DFT results

* intermetallic MgHfAl [P6̄]: DFT-r2SCAN (remark: the magnetic order is undecided) magnetic moment 0.00 μB per atom
* MgF2 [Cmce]: DFT-HSE06 computed least direct gap 9.26 eV; vs observed: MgF2 (P42/mnm): band gap 12.0 eV
* Zn₃HfO₅ (zinc hafnium oxide) [Pca2₁]: DFT-r2SCAN formation energy -2.32 eV per atom
* Fe2Co4AlSi [P4/mmm]: DFT-r2SCAN shear modulus 124 GPa, Young's modulus 314 GPa
* Ag2HfVO5 [Pbcn]: r2SCAN+U volume 16.3 Å³ per atom
* VWNi2 [P21/m]: DFT-r2SCAN density 11.77 g/cm³, energy above competing phases 52 meV/atom
* intermetallic CoNi₈ [I4/mmm]: r2SCAN+DMFT at 600 K with a fixed double counting, paramagnetic paramagnet's gap by DMFT 0.0 eV, largest instantaneous local moment along one axis by DMFT 1.66 μB, paramagnet's largest lasting local moment along one axis by DMFT 1.07 μB
* SrLaAlO4 [I4mm]: DFT-r2SCAN volume 12.7 Å³ per atom
* Ba₂RuO₄(O₂) [Pbcm]: DFT-r2SCAN formation energy -1.82 eV per atom
* La₂PdIrO₆ (lanthanum palladium iridium oxide) [P2₁/c]: DFT-r2SCAN largest atomic moment 0.52 μB, magnetisation 0.00 T, lead of parallel spins over the best other order -4 meV per magnetic atom
* Hf2Mn4Al3C3 [Cmcm]: DFT-r2SCAN volume 12.5 Å³ per atom
* NiFeHTeO₆ [P2₁]: r2SCAN+U volume 9.8 Å³ per atom
* SnGeC [P-3m1]: DFT-r2SCAN formation energy 0.18 eV per atom
* Sn₈W₈Se₄₁ (tin tungsten selenide) [P1], without spin polarization: r2SCAN+rVV10 formation energy -0.42 eV per atom
* VSBr [Pmmn]: r2SCAN+rVV10 formation energy -1.15 eV per atom
* MgMo₂O₄ (magnesium molybdenum oxide) [Ima2]: r2SCAN+U formation energy -2.25 eV per atom